Simulation summary

r2SCAN+rVV10 gives the polar Pca2₁ phase of HfO₂ with 3.12 cat.% In and 3.12 cat.% Nb (fully relaxed, one Hf₃₀InNbO₆₄ special quasirandom structure (SQS), single-domain, x_1 along the long axis and x_3 along P, with P referenced to fluorite) (remark: not checked against measurements) a piezoelectric coefficient d33 of -2.0 pm/V, a piezoelectric coefficient d31 of -3.1 pm/V, a piezoelectric coefficient d32 of -1.8 pm/V, a piezoelectric coefficient d15 of -2.6 pm/V, a piezoelectric coefficient d24 of 6.7 pm/V and an effective piezoelectric coefficient d33,f of a clamped film along c of -3.49 pm/V.